r2SCAN+rVV10 run on ordered Hg0.25Cd0.75Te (P-4m2) finished: magnetic moment per atom = 0.00 μ_B/atom
r2SCAN+rVV10 run on PdRh2Se4 (Fd-3m) finished: magnetic moment per atom = 0.00 μ_B/atom
r2SCAN run on CdPdAs4O12 (P-31m), (0001) surface finished: surface energy σ = 0.93 J m-2
r2SCAN run on BaZr2F10 (C2/c) finished: E_f = -4.11 eV/atom
r2SCAN run on ZrTi2O (Cmmm) finished: volume = 14.8 Å³ per atom
r2SCAN+U run on Ca3Ni4Mn(SO4)8 (C2/m) finished: bulk modulus B = 72 GPa
the study of adsorption in HSE06+D4 (starting from r2SCAN's structures) run on HfWSi (Pnma), (1 1 2) surface plane finished: HSE06-D4 E_ad of O = -2.557 eV
r2SCAN run on ScZrN2 (R-3m) finished: volume = 11.7 Å³ per atom
r2SCAN run on Cs2Ga2Sb2O7 (P-3m1) finished: magnetic moment per atom = 0.00 μ_B/atom
r2SCAN+rVV10 run on HgCd2Te2Se (Cmc21) finished: volume = 32.6 Å³ per atom
r2SCAN run on Sc3As2S (Immm) finished: volume = 19.6 Å³ per atom
r2SCAN run on Dy2O3 (P-3m1) finished: E_f = -3.86 eV/atom [experiment: Dy2O3 (C-type, Ia-3): formation enthalpy -1869 kJ/mol]